According to r2SCAN with a full core hole, an O atom (neighbours Ga at 1.80 Å (which has 4 O), Ga at 1.85 Å (4 O), In at 2.24 Å (6 O)) in amorphous InGaZnO4 (cooled at 270 K/ps) (defect-free, quenched sample 2, 1 eV broadening, energy scale calibrated to ZnO's measured peak) (remark: such values missed their lab check; a learned potential made the glass) has an onset energy of the oxygen K-edge NEXAFS spectrum at the 0.25 Mb level of 532.47 eV, a spectral centroid E<sub>c</sub> of the oxygen K-edge absorption in the range 528 to 548 eV of 538.55 eV, an O K-edge XAS peak position (1st of 2 peaks) of 534.7 eV and an energy position of oxygen K-edge XANES peak 2 of 2 of 541.0 eV.